Calculated properties

We ran revPBE on dhcp metallic silver and found that its D(E) averaged from about 0.2 eV below to about 0.2 eV above EF is 0.269 states/eV per atom and its mean Fermi velocity ⟨vF⟩ is 13.72 10⁵ m/s. When the (0 1 0) facet of Hf2CN in Pmmn (6.9 Å thick layer) is calculated with DFT-PBE, the D(E) averaged from about 0.2 eV below to about 0.2 eV above EF is 0.213 states/eV per atom. When Ni2GeSi in P21 is calculated with r2SCAN+rVV10, the D(E) averaged from about 0.2 eV below to about 0.2 eV above EF is 0.367 states/eV per atom. We ran DFT-PBE on CsFe2As2 in I4/mmm and found that its D(E) averaged from about 0.2 eV below to about 0.2 eV above EF is 0.787 states/eV per atom, its spin polarization around the Fermi energy is -64.96 % and its largest single-site spin moment (m_max) is 0.974 μ_B. When the (1 1 0) facet of L21 InMnNi2 (6.4 Å thick layer) is calculated with DFT (LDA), the D(E) averaged from about 0.2 eV below to about 0.2 eV above EF is 0.669 states/eV per atom, the spin polarization around the Fermi energy is -13.72 % and the largest single-site spin moment (m_max) is 3.783 μ_B. We ran DFT (LDA) on Al2CS in R3m and found that its D(E) averaged from about 0.2 eV below to about 0.2 eV above EF is 0.132 states/eV per atom. When the (0 1 0) facet of HfTiCrN3 in Imm2 (4.3 Å thick layer) is calculated with optB88-vdW, the D(E) averaged from about 0.2 eV below to about 0.2 eV above EF is 0.374 states/eV per atom, the spin polarization around the Fermi energy is -8.43 % and the largest single-site spin moment (m_max) is 2.976 μ_B. When the (0 0 1) facet of orthorhombic NiTiSi in Pnma (14.1 Å thick layer) is calculated with DFT-PBE, the D(E) averaged from about 0.2 eV below to about 0.2 eV above EF is 0.697 states/eV per atom. When the (1 1 1) facet of L12 AuCu3 in Pm-3m (8.6 Å thick layer) is calculated with optB86b-vdW (remark: doubtful: the k-mesh, or the interpolation on it, may be too coarse), the D(E) averaged from about 0.2 eV below to about 0.2 eV above EF is 0.207 states/eV per atom. When the (0 1 0) facet of Ta3CN2 in Amm2 (13.5 Å thick layer) is calculated with DFT-PBE, the D(E) averaged from about 0.2 eV below to about 0.2 eV above EF is 0.352 states/eV per atom. When NiLa2Si3 in P-6m2 is calculated with DFT (LDA), the D(E) averaged from about 0.2 eV below to about 0.2 eV above EF is 0.733 states/eV per atom. When the (1 1 0) facet of Fe2AlSi in Fm-3m (5.9 Å thick layer) is calculated with DFT-PBEsol (remark: doubtful), the D(E) averaged from about 0.2 eV below to about 0.2 eV above EF is 1.435 states/eV per atom. When the (0 0 1) facet of orthorhombic SnTi3 (4.7 Å thick layer) is calculated with DFT-PBE, the D(E) averaged from about 0.2 eV below to about 0.2 eV above EF is 1.997 states/eV per atom. We ran RPBE on the (1 0 0) facet of Ta2Se in P4/nmm (8.4 Å thick layer) and found that its D(E) averaged from about 0.2 eV below to about 0.2 eV above EF is 0.944 states/eV per atom. We ran DFT-PBEsol on a freestanding sheet of 1T-titanium(IV) selenide (number of layers: 3) and found that its D(E) averaged from about 0.2 eV below to about 0.2 eV above EF is 0.298 states/eV per atom. When the (11-20) facet of YLa in P-6m2 (5.4 Å thick layer) is calculated with DFT-PBEsol, the D(E) averaged from about 0.2 eV below to about 0.2 eV above EF is 2.022 states/eV per atom.